Computed values

At the DFT-PBEsol level, the (102) surface of Nb2CoOsSn2 [I-42d] (no spin) shows a surface energy σ of 2.08 J/m^2.

At the r2SCAN+rVV10 level, Ti2O3F2 [No. 65] shows a modulus of rigidity of 70 GPa and a Young's modulus of elasticity of 186 GPa.

At the DFT-r2SCAN level, WOs3Ir3 [No. 176] shows a K0 of 397 GPa.

According to r2SCAN+D4, Sb25Te12 [No. 164] has a density of 6.48 g/cm3, an E_hull (compound itself excluded from the hull) of 30 meV/atom and a density of states at the Fermi energy of 0.26 per eV per atom.

At the DFT-r2SCAN level, Ag20Bi3RuF32 [I-42m] (remark: the magnetic order is undecided) shows a largest atomic magnetic moment of 1.94 Bohr magnetons, a Js of 0.04 T and a lowest energy among non-FM spin configurations, referenced to FM of 0.0 meV per magnetic atom.

At the DFT-r2SCAN level, the (100) surface of MgZnGaS3Cl [P2/c] shows a surface energy σ of 0.04 J/m^2.

According to DFT-r2SCAN, WFe42Si13As2 [No. 107] has an E_f of -0.17 eV atom⁻¹.

According to DFT-r2SCAN, RbIr4GaAl2Si [No. 129] has a K0 of 30 GPa.

According to DFT-r2SCAN, the (001) surface of BaMgAl [P4/nmm] has a surface energy σ of 0.28 J/m^2.

According to DFT-r2SCAN, MnAl2O5 [No. 9] has an E_f of -2.79 eV atom⁻¹.

At the DFT-r2SCAN level, YHf3Sb2 [No. 129] shows an area-weighted mean surface energy from the Wulff construction of 1.18 J/m^2, an area fraction of the dominant facet family in the Wulff shape of 41 %, a Wulff shape flatness of 1.36, an elongation of the equilibrium crystal shape of 1, a particle sphericity from the Wulff construction of 0.90 and a formation energy of a 5 nm nanoparticle of -0.430 eV atom⁻¹.

According to r2SCAN+rVV10, ordered Mg0.75Cd0.25In2S4 [No. 10] has an E_f of -0.98 eV atom⁻¹.

According to r2SCAN+rVV10, the (100) facet of Ba4Bi2Te [No. 122] has an E_vac − E_VBM of 3.57 eV.

At the DFT-r2SCAN level, the (310) surface of Mg16Al13 [I-43m] shows a work function φ of 3.83 eV.

According to HSEsol, TlAg15Mg8Ge8Se32 [No. 3] has a magnetic moment per atom of 0.00 μ_B/atom.

At the r2SCAN+rVV10 level, NbPo2 [P63/mmc] shows a density of 9.37 g/cm3, an E_hull (compound itself excluded from the hull) of 22 meV/atom and a cohesive energy of 4.12 eV atom⁻¹.

At the DFT-r2SCAN level, the (0001) facet of TiNbIr2B5 [No. 164] shows a surface energy σ of 2.36 J/m^2.

According to r2SCAN+rVV10, ordered Na0.5Li0.5ScTe2 [No. 156] has a magnetic moment per atom of 0.00 μ_B/atom.

According to DFT-r2SCAN, Zr5Ni2 [P63/mmc] has an E_f of -0.16 eV atom⁻¹.

At the DFT-r2SCAN level, the (11-22) facet of SrAuAl [No. 187] shows a surface energy σ of 0.78 J/m^2.

At the DFT-r2SCAN level, Ag13Ta12N11 [No. 164] shows a V/N of 13.4 A^3/atom.

According to r2SCAN+rVV10, As2S9 [No. 155] has a mh* along the lightest direction of 1.83 m₀, a highest hole effective mass in any crystal direction of 6.73 m₀, an energy separation between the VBM and the opposite-spin valence band edge of 0.00 eV and a separation ΔE between the top valence band and the next lower band at the hole band edge of 0.46 eV.

At the DFT-r2SCAN level, ZrCoGe [No. 62] shows a density of 7.90 g/cm3, an E_hull (compound itself excluded from the hull) of -53 meV/atom, a cohesive energy of 5.45 eV atom⁻¹ and a density of states at the Fermi energy of 0.64 per eV per atom.

According to DFT-r2SCAN, ZrSb2O7 [No. 15] has a V/N of 11.9 A^3/atom.